{"compound": "wolframite-type MgMoO4", "space_group": "P2/c", "system": "Ag substituting for Mg, 1 in 4", "method": "SCAN+rVV10", "net spin magnetic moment per cell [μ_B]": 1, "max. atomic spin moment ms [μ_B]": 0.491}
{"compound": "Ba3ScFe2O9", "space_group": "P-3m1", "system": "neutral Fe vacancy, 30-atom cell", "method": "HISS", "net spin magnetic moment per cell [μ_B]": 12, "max. atomic spin moment ms [μ_B]": 2.996}
{"compound": "LiNbO3-type zinc metagermanate", "system": "Au(Zn) defect, 1 of 8 replaced", "method": "r2SCAN+D3(BJ)-ATM", "net spin magnetic moment per cell [μ_B]": 1, "max. atomic spin moment ms [μ_B]": 0.510}
{"compound": "germanium difluoride", "space_group": "P2_12_12_1", "system": "Cu(Ge) defect, 1 of 8 replaced", "method": "rVV10", "net spin magnetic moment per cell [μ_B]": 1, "max. atomic spin moment ms [μ_B]": 0.654}
{"compound": "La4Ti3O12", "space_group": "R-3", "system": "Mn(Ti) defect (site 2 of 2), 1 of 6 replaced", "method": "BLYP", "net spin magnetic moment per cell [μ_B]": 3}
{"compound": "β-Sr2SiO4", "space_group": "P21/c", "system": "Hf substituting for Sr (8-fold site), 1 in 8", "method": "SCAN+rVV10", "net spin magnetic moment per cell [μ_B]": 1.999}
{"compound": "orthorhombic cadmium stannate", "system": "Be(Sn) defect, 1 of 4 replaced", "method": "GGA-PBEsol", "net spin magnetic moment per cell [μ_B]": 2, "max. atomic spin moment ms [μ_B]": 0.493}
{"compound": "Ba2OsH6", "space_group": "Fm-3m", "system": "V(Ba) (q = 0) defect, 36-atom host supercell", "method": "SCAN", "net spin magnetic moment per cell [μ_B]": 2, "max. atomic spin moment ms [μ_B]": 0.464}
{"compound": "lithium hexafluoroplumbate", "space_group": "R3", "system": "Li(i) (q = 0) defect, 36-atom host supercell", "method": "GGA-PBEsol", "net spin magnetic moment per cell [μ_B]": 1, "max. atomic spin moment ms [μ_B]": 0.199}
{"compound": "sinoite (disilicon dinitride oxide)", "system": "Cd(Si) defect, 1 of 16 replaced", "method": "BLYP", "net spin magnetic moment per cell [μ_B]": 2, "max. atomic spin moment ms [μ_B]": 0.630}
{"compound": "Cs2CdS2", "space_group": "Ibam", "system": "neutral Cd vacancy, 50-atom cell", "method": "r2SCAN+D4", "net spin magnetic moment per cell [μ_B]": 2, "max. atomic spin moment ms [μ_B]": 0.273}
{"compound": "SrLa2O4", "space_group": "Fd-3m", "system": "Ba substituting for La, 1 in 8", "method": "r2SCAN+D3(BJ)-ATM", "net spin magnetic moment per cell [μ_B]": 1, "max. atomic spin moment ms [μ_B]": 0.208}
{"compound": "Mg2In3GaO8", "space_group": "R-3m", "system": "V(Ga) (q = 0) defect, 56-atom host supercell", "method": "GGA-PBEsol", "net spin magnetic moment per cell [μ_B]": 2.991, "max. atomic spin moment ms [μ_B]": 0.243}
{"compound": "americium oxychloride", "space_group": "P4/nmm", "system": "V(Cl) (q = 0) defect, 24-atom host supercell", "method": "HSE06 hybrid DFT", "net spin magnetic moment per cell [μ_B]": 49, "max. atomic spin moment ms [μ_B]": 5.493}
{"compound": "Ga4Se3S", "space_group": "P-6m2", "system": "neutral Ga-on-Se antisite (site 3 of 3), 48-atom cell", "method": "r2SCAN+D3(BJ)-ATM", "remark": "doubtful: the moment doesn't fit the electron count, so bands are partly filled on this k-mesh", "net spin magnetic moment per cell [μ_B]": 0.750, "max. atomic spin moment ms [μ_B]": 0.110}
{"compound": "paramelaconite (Cu4O3)", "system": "Cl(O) defect (site 1 of 2), 1 of 12 replaced", "method": "HSE06 hybrid DFT", "net spin magnetic moment per cell [μ_B]": 7, "max. atomic spin moment ms [μ_B]": 0.721}
{"compound": "fluorite calcium fluoride", "system": "Ru(Ca) defect, 1 of 8 replaced", "method": "r2SCAN+rVV10", "net spin magnetic moment per cell [μ_B]": 4, "max. atomic spin moment ms [μ_B]": 3.308}
{"compound": "MnBiVO5", "space_group": "P-1", "system": "W substituting for V, 1 in 4", "method": "GGA-PBEsol", "net spin magnetic moment per cell [μ_B]": 1, "max. atomic spin moment ms [μ_B]": 4.054}
{"compound": "UFe2P2", "space_group": "I4/mmm", "system": "Mn(Fe) defect, 1 of 10 replaced", "method": "GGA-PBEsol", "remark": "doubtful", "net spin magnetic moment per cell [μ_B]": 0.937, "max. atomic spin moment ms [μ_B]": 0.257}
{"compound": "pentavanadium octasulfide", "space_group": "C2/m", "system": "Ta(V) defect (site 2 of 3), 1 of 10 replaced", "method": "HSE06 hybrid DFT", "remark": "doubtful: the cells may be in different spin or electronic states, so their differences needn't come from the stated change", "net spin magnetic moment per cell [μ_B]": 18}
{"compound": "Na4LiI5", "space_group": "Immm", "system": "V(I) (q = 0) defect (site 1 of 3), 50-atom host supercell", "method": "optB88-vdW", "net spin magnetic moment per cell [μ_B]": 1, "max. atomic spin moment ms [μ_B]": 0.154}
{"compound": "InGaAl2O6", "space_group": "R-3", "system": "Cd substituting for In, 1 in 4", "method": "TASK", "net spin magnetic moment per cell [μ_B]": 1, "max. atomic spin moment ms [μ_B]": 0.115}
{"compound": "Nb4Pt5Sn5", "space_group": "P1", "system": "Zn(Pt) defect (7-fold site), 1 of 10 replaced", "method": "DFT-LDA", "remark": "doubtful: the moment doesn't fit the electron count, so bands are partly filled on this k-mesh", "net spin magnetic moment per cell [μ_B]": 0.547, "max. atomic spin moment ms [μ_B]": 0.131}
{"compound": "BaCa2As2O8", "space_group": "R-3", "system": "V(As) (q = 0) defect, 26-atom host supercell", "method": "r2SCAN meta-GGA", "net spin magnetic moment per cell [μ_B]": 1.001}